First-principles data

AlGa5P4As2 [P3m1], neutral As antisite on the Ga site (site 1 of 5), 36-atom cell, chemical potentials of the pure elements; PW91 (remark: doubtful: it includes the strain energy of another functional's geometry); E_form 1.75 eV
MoSeTe, neutral Se antisite on the Mo site in a sheet, 36-atom cell, chemical potentials of the pure elements; MACE-MPA-0 (machine-learned potential); E_form 3.22 eV
wurtzite ZnO [P63mc], neutral Cu interstitial, 36-atom cell, Zn-rich; PBEsol (remark: doubtful: it includes the strain energy of another functional's geometry); E_form 2.70 eV
ordered YSc0.5Al0.5N2 [R3m], neutral vacancy on the N sublattice (next to 6 Y), 32-atom cell, chemical potentials of the pure elements; SevenNet-0 (machine-learned potential); E_form 4.17 eV
Sc3AlN4 [R-3m], neutral Sc vacancy (site 1 of 2), 32-atom cell, from the pure elements; r2SCAN+D3(BJ)-ATM (remark: doubtful); E_form 10.54 eV
ScBiSTe2 [R3m], neutral vacancy on the S sublattice (6-fold site), 30-atom cell, chemical potentials of the pure elements; PET-OMat-S (machine-learned potential) (remark: doubtful: it includes the strain energy of another functional's geometry); E_form 3.60 eV
NbVO4 [Imm2], neutral vacancy on the vanadium sublattice, 24-atom cell, chemical potentials of the pure elements; PBEsol; E_form 2.70 eV
ordered InTe0.5Se0.5 [P1], neutral vacancy on the Te sublattice (site 1 of 4), 32-atom cell, chemical potentials of the pure elements; LDA (remark: doubtful: it includes the strain energy of another functional's geometry); E_form 1.59 eV